{"formula": "clean (110) surface of tungsten", "case": "surface W atom (bonded to 10 W, and to C of the adsorbate; 0.1 Å above the adsorbate-free surface's top heavy atom) beside intact adsorbed pyridine, surface coverage 0.88 nm⁻²", "xc": "PBEsol ΔSCF on r2SCAN+rVV10 geometries", "remark": "its lab check passed, but had no case like this", "core-level W 4f7/2 binding energy (from the Fermi level, calibrated to one measured line) [eV]": 31.31, "core-level W 4f7/2 binding-energy shift (relative to the substrate's own line) [eV]": -0.08}